First-principles data

| formula | symmetry | method | result |
|---|---|---|---|
| C20H44N4NiO4P2S4 | P-1 | r²SCAN+rVV10 | S 3p orbital occupancy per atom 4.5; sulfur 3p band centre (filled states only, valence band top at zero) -2.64 eV |
| YScZn2 | P4/mmm | r2SCAN | Y 4d orbital occupancy per atom 2.7; yttrium 4d band centre (filled states only, Fermi level at zero) -1.86 eV; Sc 3d orbital occupancy per atom 2.0; scandium 3d band centre (filled states only, Fermi level at zero) -1.47 eV; Zn 3d orbital occupancy per atom 9.9; zinc 3d band centre (filled states only, Fermi level at zero) -7.23 eV |
| Pd2CuAs | Fm-3m | r2SCAN | Pd 4d orbital occupancy per atom 9.3; palladium 4d band centre (filled states only, Fermi level at zero) -3.23 eV; Cu 3d orbital occupancy per atom 9.8; copper 3d band centre (filled states only, Fermi level at zero) -2.52 eV; As 4s orbital occupancy per atom 1.7; arsenic 4s band centre (filled states only, Fermi level at zero) -11.45 eV |
| CrVMoO7 | P-1 | r²SCAN+U | O 2p orbital occupancy per atom 4.8; oxygen 2p band centre (filled states only, valence band top at zero) -3.11 eV |
| LiBiNpS4 | Imma | r²SCAN+rVV10 | Bi 6s orbital occupancy per atom 2.0; bismuth 6s band centre (filled states only, valence band top at zero) -9.92 eV; Bi 6p orbital occupancy per atom 2.1; Np 6d orbital occupancy per atom 2.3; Np 5f orbital occupancy per atom 3.9; neptunium 5f band centre (filled states only, valence band top at zero) -1.10 eV |
| Nb3Ga2C | P4132 | r2SCAN | C 2p orbital occupancy per atom 3.2; carbon 2p band centre (filled states only, Fermi level at zero) -4.13 eV |
| NiC6N2H4Br2 | Pmc21 | r²SCAN+rVV10 | H 1s orbital occupancy per atom 0.6; hydrogen 1s band centre (filled states only, valence band top at zero) -6.53 eV; Br 4p orbital occupancy per atom 5.6; bromine 4p band centre (filled states only, valence band top at zero) -1.76 eV |
| YNi5Sn2 | Immm | r2SCAN | Y 4d orbital occupancy per atom 2.1; yttrium 4d band centre (filled states only, Fermi level at zero) -2.43 eV; Ni 3d orbital occupancy per atom 8.9; nickel 3d band centre (filled states only, Fermi level at zero) -1.76 eV; Sn 5s orbital occupancy per atom 1.5; tin 5s band centre (filled states only, Fermi level at zero) -8.00 eV |
| Nd3Pt2 | R-3 | r2SCAN | Nd 5d orbital occupancy per atom 2.1; neodymium 5d band centre (filled states only, Fermi level at zero) -2.26 eV; Pt 5d orbital occupancy per atom 9.0; platinum 5d band centre (filled states only, Fermi level at zero) -3.55 eV |
| Ti4Ru5Ge | P4/mmm | r2SCAN | Ti 3d orbital occupancy per atom 2.7; titanium 3d band centre (filled states only, Fermi level at zero) -2.82 eV; Ru 4d orbital occupancy per atom 7.4; ruthenium 4d band centre (filled states only, Fermi level at zero) -3.07 eV; Ge 4s orbital occupancy per atom 1.3; germanium 4s band centre (filled states only, Fermi level at zero) -10.34 eV |
| Sc2Pd2In | Immm | r2SCAN | Sc 3d orbital occupancy per atom 1.7; scandium 3d band centre (filled states only, Fermi level at zero) -2.14 eV; Pd 4d orbital occupancy per atom 9.3; palladium 4d band centre (filled states only, Fermi level at zero) -3.68 eV; In 5s orbital occupancy per atom 1.2; indium 5s band centre (filled states only, Fermi level at zero) -6.22 eV |
| KAg2YF6 | R3 | r2SCAN | F 2p orbital occupancy per atom 5.7; fluorine 2p band centre (filled states only, valence band top at zero) -3.45 eV |
| LiSrB9O15 | R3c | r2SCAN | B 2p orbital occupancy per atom 1.1; boron 2p band centre (filled states only, valence band top at zero) -4.84 eV; O 2p orbital occupancy per atom 4.9; oxygen 2p band centre (filled states only, valence band top at zero) -2.97 eV |
| Sc6Pt5In | Cmmm | r2SCAN | Sc 3d orbital occupancy per atom 1.8; scandium 3d band centre (filled states only, Fermi level at zero) -2.73 eV; Pt 5d orbital occupancy per atom 9.0; platinum 5d band centre (filled states only, Fermi level at zero) -3.71 eV; In 5s orbital occupancy per atom 1.2; indium 5s band centre (filled states only, Fermi level at zero) -6.34 eV |
| Ba2NiO4 | I4/mmm | r²SCAN+U | Ba 5p orbital occupancy per atom 5.9; barium 5p band centre (filled states only, Fermi level at zero) -10.36 eV; Ni 3d orbital occupancy per atom 8.0; nickel 3d band centre (filled states only, Fermi level at zero) -3.55 eV; O 2p orbital occupancy per atom 5.1; oxygen 2p band centre (filled states only, Fermi level at zero) -1.75 eV |
| La4In3Ge | Pmm2 | r2SCAN | La 5d orbital occupancy per atom 2.0; lanthanum 5d band centre (filled states only, Fermi level at zero) -1.39 eV; La 4f orbital occupancy per atom 0.1; lanthanum 4f band centre (filled states only, Fermi level at zero) -1.01 eV; In 5s orbital occupancy per atom 1.1; indium 5s band centre (filled states only, Fermi level at zero) -5.24 eV |